Within r²SCAN, BaGe7As12 [R-3, rhombohedral] is found to have an effective mass of electrons of 0.50 m₀.

SnHfS3Se [Imm2, orthorhombic] was studied in HSE, where its effective mass of electrons equals 0.21 m₀.

Within r²SCAN, NaYSSe [R3m] is found to have an effective mass of electrons of 0.54 m₀.

Within GGA-PBEsol, Zn3Al3AsP2S3 [Cm] is found to have an effective mass of electrons of 0.19 m₀.

Within GGA-PBEsol, Pb5Se4Te [Immm, orthorhombic] (remark: doubtful: the gap is so narrow that the bands may be inverted) is found to have an effective mass of electrons of 0.12 m₀.

Within GLLB-SC, PtSn2S6 [C2/m, monoclinic] is found to have an effective mass of electrons of 0.48 m₀.

Bi2Cs4O5 [Cm, monoclinic] was studied in optB88-vdW (remark: doubtful), where its effective mass of electrons equals 1.15 m₀.

Within GGA-PBEsol, Li8O2BrCl3 [Amm2, orthorhombic] is found to have an effective mass of electrons of 0.50 m₀.

Cd4SeSTe2 [I-4] was studied in r²SCAN, where its effective mass of electrons equals 0.10 m₀.

Within rev-vdW-DF2, Ba2Ca2SbBiS [I4mm, tetragonal] is found to have an effective mass of electrons of 0.15 m₀.

ScTlGeBr6 [P312] was studied in r²SCAN+D3(BJ)-ATM+SOC (remark: doubtful), where its effective mass of electrons equals 3.06 m₀.

Rb5Cl4I [I4/mmm, tetragonal] was studied in WC, where its effective mass of electrons equals 0.41 m₀.

H3OBr [R3m, rhombohedral] was studied in rVV10, where its effective mass of electrons equals 0.34 m₀.

Bi2InO4F [C2/m] was studied in r²SCAN, where its effective mass of electrons equals 0.49 m₀.

Bi2Li3La3Sb2 [I-4, tetragonal] was studied in r²SCAN, where its effective mass of electrons equals 0.38 m₀.

Within r²SCAN, Ba2SnPb3Te6 [Cm] is found to have an effective mass of electrons of 0.21 m₀.

Mg2Ra2SbPH2 [Pm, monoclinic] was studied in HSE, where its effective mass of electrons equals 0.32 m₀.

Within DFT-LDA, Ga2MgSeSTe2 [P1, triclinic] is found to have an effective mass of electrons of 0.16 m₀.

Hg3MgS4 [P-43m, cubic] was studied in MVS, where its effective mass of electrons equals 0.17 m₀.

Within GAM, SnTiHfSe3S3 [Cm, monoclinic] (remark: doubtful) is found to have an effective mass of electrons of 0.81 m₀.

Within HSE12, Sr2SbBr [I4_1/amd, tetragonal] (remark: doubtful) is found to have an effective mass of electrons of 0.39 m₀.

Within DFT-LDA, β-V2O5 [P21/m] is found to have an effective mass of electrons of 0.99 m₀.

Sb4SiSe4S4 [Imm2] was studied in WC (remark: doubtful), where its effective mass of electrons equals 0.25 m₀.

Within r²SCAN, Ac4O4BrCl3 [I4mm, tetragonal] is found to have an effective mass of electrons of 0.52 m₀.